tetragonal Sr2ZrTiO6 (space group P4mm, No. 99); r2SCAN; electron effective mass 0.78 m₀
monoclinic Ca2LaRuC4 (space group C2/m, No. 12); r2SCAN; G 24.5 GPa; modulus of elasticity 66.6 GPa; ν 0.36; density 4.53 g/cc; hydrostatic bulk modulus 75.6 GPa; universal anisotropy index A^U 10
cubic HfCoCuGa (space group F-43m, No. 216); r2SCAN; DOS at the Fermi level (SOC included) 0.29 per eV per atom
monoclinic K2Li2P2O7 (space group C2/c, No. 15); r2SCAN; ΔE(VB1–VB2) 0.00 eV
CaAu2F8 (space group Pnnm); r2SCAN; E above hull 28 meV atom⁻¹; cohesive energy 3.50 eV atom⁻¹; density 5.66 g/cc; formation energy per atom including spin-orbit coupling -2.067 eV atom⁻¹
triclinic Sr2B5O9(OH)·H2O (space group P1, No. 1); HSE06; calculated min. direct gap 7.00 eV; calculated SOC-corrected band gap 6.95 eV
tetragonal La5SbTe4 (space group I4/mmm, No. 139), recoil-free γ-ray resonance absorption by antimony-121; r2SCAN+rVV10; antimony isomer shift referenced to InSb 1.16 mm/s; Sb quadrupole interaction eQV_zz 0.29 mm/s; antimony electric field gradient (V_zz) -0.66 ×10²¹ V/m²; asymmetry parameter η of the Sb EFG tensor 0.00
monoclinic TiP4O12 (space group C2/c, No. 15); r2SCAN; titanium electric field gradient (V_zz) -4.68 ×10²¹ V/m²; asymmetry parameter η of the Ti EFG tensor 0.40; Ti quadrupolar coupling constant C_Q (absolute value) 27.9 MHz; highest Ti NQR frequency 5.89 MHz